Simulation summary

Task: estimate the r²SCAN result for a free-standing 5.1 nm thick (0001) film of Ti (P63/mmc) (22 atomic layers, 300 K, current along [11-20], by projection on atomic spheres) (remark: magnetic here, unlike the bulk, perhaps spuriously; functionals differ widely on its moments).
Answer: fraction of the ballistic conductance carried by surface states (more than 75% of their weight within 5 Å of the surface) 3 %